r²SCAN predicts that B on Si's site next to interstitial Na in alpha-quartz SiO2 (P3221) (charge +1, C1 symmetry) has a mean distance from B to 3 O neighbours (for the defect's B) of 1.369 Å and a net spin moment of 1 μB.